Calculated properties

We ran r²SCAN+D3(BJ) on C5H7N11O6 (P-1) (at 0.5 GPa) (remark: doubtful) and found that its hole conductivity effective mass (directional harmonic mean) is 4.357 m_0.